When Cr3N2 (I4/mmm) is calculated with r2SCAN, the mean Bader basin volume (Cr) is 10.1 Å³ and the mean Bader basin volume (N) is 9.8 Å³.
When orthorhombic K2LiMnP2 (Ibam, orthorhombic) is calculated with r2SCAN, the mean Bader basin volume (K) is 22.7 Å³, the mean Bader basin volume (Li) is 3.8 Å³, the mean Bader basin volume (Mn) is 13.4 Å³ and the mean Bader basin volume (P) is 38.4 Å³.